Calculated properties

| formula | system | method | remark | log k upper limit (base 10, k in s⁻¹) at 300 °C and 100 Pa N2 |
|---|---|---|---|---|
| gas-phase reaction SiBr(CH3)3 → Si(CH3)3 + Br | - | a collision-limit estimate on PBE0-D3(BJ) with Lindemann falloff | not checked against measurements | -20.5 |
| gas-phase reaction SiBr2I2 → SiBrI2 + Br | - | a collision-limit estimate on PBE0-D3(BJ) with Lindemann falloff | not checked against measurements | -14.9 |
| gas-phase reaction Ni(EtCp)2 → NiH(EtCp) + cyclo[C(CHCH3)CHCHCHCH] | - | transition-state theory on PBE0-D3(BJ)//ωB97M-V with Lindemann falloff | the same calculation in ωB97M-V missed its lab check on main-group rates; the saddle lies below the separated products; a bond opens before this saddle, over an unknown barrier | -7.0 |
| the gas-phase reaction CH3CH2CH2CH2CH3 → CH3CH2CH2CH2 + CH3 | - | a collision-limit estimate on CCSD(T)//PBE0-D3(BJ) with Lindemann falloff | not checked against measurements | -14.1 |
| the gas-phase reaction RuO3 → RuO2 + O | - | a collision-limit estimate on ωB97M(2)//PBE0-D3(BJ) with Lindemann falloff | not checked against measurements; the products need a change of spin | -27.3 |
| gas-phase reaction WOBr4 → WBr4 + O | - | a collision-limit estimate on PBE0-D3(BJ) with Lindemann falloff | not checked against measurements | -32.9 |
| the gas-phase reaction cyclo[C(CH2CH3)(SiCl3)CHCHCHCH] → cyclo[C(SiCl3)CHCHCHCH] + C2H5 | - | a collision-limit estimate on CCSD(T)//PBE0-D3(BJ) with Lindemann falloff | not checked against measurements | -5.9 |
| gas-phase reaction Al(CH3)ClI → Al(CH3)Cl + I | - | a collision-limit estimate on CCSD(T)//PBE0-D3(BJ) with Lindemann falloff | not checked against measurements | -15.7 |
| gas-phase reaction CH3CH(CH3)NCH2 → CH3CHNCH2 + CH3 | - | a collision-limit estimate on CCSD(T)//PBE0-D3(BJ) with Lindemann falloff | not checked against measurements | -9.6 |
| gas-phase reaction Ir(EtCp)(cod) → Ir(cod) + EtCp | cod: 1,5-cyclooctadiene | a collision-limit estimate on ωB97M(2)//PBE0-D3(BJ) with Lindemann falloff | not checked against measurements; far from the other functionals | -25.6 |
| gas-phase reaction Ru(cymene)(tmm) → Ru(tmm) + cymene | cymene: p-cymene, tmm: trimethylenemethane | a collision-limit estimate on r2SCAN-D4//PBE0-D3(BJ) with Lindemann falloff | not checked against measurements | -8.1 |
| gas-phase reaction AlH2(N(CH3)2) → AlH2(CH3NCH2) + H | - | a collision-limit estimate on PBE0-D3(BJ) with Lindemann falloff | not checked against measurements | -15.6 |
| gas-phase reaction SiH3CH2CHCH2 → SiH3CHCHCH2 + H | - | a collision-limit estimate on PBE0-D3(BJ) with Lindemann falloff | not checked against measurements | -14.4 |
| gas-phase reaction Ir(hfac)(CO)2 → Ir(CF3)(CO)2 + CF3C(O)CHCO | hfac: hexafluoroacetylacetonate | transition-state theory on CCSD(T)//PBE0-D3(BJ) with Lindemann falloff | the same calculation in ωB97M-V missed its lab check on main-group rates; the saddle lies below the separated products; a bond opens before this saddle, over an unknown barrier | -9.9 |
| gas-phase reaction Al(N(CH3)2)2(iPr-amd) → Al(CH3CH(CH3)NC(CH3)NCHCH3)(N(CH3)2)2 + CH3 | iPr-amd: N,N'-diisopropylacetamidinate | a collision-limit estimate on ωB97M(2)//PBE0-D3(BJ) with Lindemann falloff | not checked against measurements | -10.8 |
| the gas-phase reaction WOCl3 → WCl3 + O | - | a collision-limit estimate on r2SCAN-D4//PBE0-D3(BJ) with Lindemann falloff | not checked against measurements | -46.1 |
| gas-phase reaction BHI2 → BHI + I | - | a collision-limit estimate on r2SCAN-D4//PBE0-D3(BJ) with Lindemann falloff | not checked against measurements | -17.7 |
| gas-phase reaction BH2N(CH3)2 → BH2N(CH2)(CH3) + H | - | a collision-limit estimate on PBE0-D3(BJ) with Lindemann falloff | not checked against measurements | -16.9 |
| gas-phase reaction CH3CH2CH2N(CH3)CH3 → CH3CH2CH2 + N(CH3)2 | - | a collision-limit estimate on ωB97M(2)//PBE0-D3(BJ) with Lindemann falloff | not checked against measurements | -9.8 |
| gas-phase reaction Al(C2H5)3 → Al(C2H5)2 + C2H5 | - | a collision-limit estimate on ωB97M-V//PBE0-D3(BJ) with Lindemann falloff | not checked against measurements | -10.1 |
| the gas-phase reaction TaBr4 → TaBr3 + Br | - | a collision-limit estimate on CCSD(T)//PBE0-D3(BJ) with Lindemann falloff | not checked against measurements; a ground state's spin is unsure | -16.8 |
| the gas-phase reaction AlH2(dmap) → AlH2 + dmap | dmap: 1-dimethylamino-2-propoxide | a collision-limit estimate on PBE0-D3(BJ) with Lindemann falloff | not checked against measurements | -29.5 |
| the gas-phase reaction Al(C2H5)I2 → AlI2 + C2H5 | - | a collision-limit estimate on CCSD(T)//PBE0-D3(BJ) with Lindemann falloff | not checked against measurements | -9.2 |
| gas-phase reaction CH3CH(CH3)NC(CH3)NC(CH3)CH3 → CH3C(CH3)NC(CH3)N + CH3CHCH3 | - | a collision-limit estimate on ωB97M-V//PBE0-D3(BJ) with Lindemann falloff | not checked against measurements | -8.3 |